Task: estimate the PBEsol result for HfZrN2Se in C2/m, no. 12.
Answer: cell volume per atom 14.8 Å³ per atom

Q: What does r²SCAN give for Ti2VSi2 in P4/mbm (+1% uniaxial strain along [110])?
A: The cell volume per atom is 14.5 Å³ per atom.

Q: What does r²SCAN+rVV10 give for CoNi2Ga3 in P4/mmm, no. 123 (at 2 GPa)?
A: The cell volume per atom is 11.6 Å³ per atom.

Q: What does PBEsol give for Nb5Ge in Cmmm, no. 65?
A: The cell volume per atom is 17.0 Å³ per atom.

Task: estimate the HSE06 result for Ni2CuGa4 in I4/mmm, no. 139.
Answer: cell volume per atom 13.7 Å³ per atom

Q: What does PET-OMat-S (machine-learned potential) give for Cd2SnSiP4 in I-4?
A: The cell volume per atom is 23.9 Å³ per atom.

Q: What does EAM (force field) give for Cu3Ni in R-3m?
A: The cell volume per atom is 12.4 Å³ per atom.

Task: estimate the PET-OMAD-S (machine-learned potential) result for NaRb2TlF6 in R-3, no. 148 (-2.25% biaxial strain parallel to (0001)).
Answer: cell volume per atom 16.9 Å³ per atom

Task: estimate the PET-MAD-S 1.6 (machine-learned potential) result for MgLa2Zn3Al4 in P-4m2, no. 115.
Answer: cell volume per atom 20.5 Å³ per atom

Q: What does vdW-DF2 give for YHfRuAg in P4mm, no. 99?
A: The cell volume per atom is 21.6 Å³ per atom.

Q: What does PBEsol give for CaCuO2 in P4/mmm, no. 123 (-0.8% biaxial strain parallel to (110))?
A: The cell volume per atom is 11.3 Å³ per atom.

Q: What does SCAN give for half-Heusler HfPtGe (at 15 GPa)?
A: The cell volume per atom is 17.4 Å³ per atom.